crystal, symmetry, functional, magnetization M [μB/atom]
molybdenum antimonide, "Im-3m, No. 229", AM05, 0.0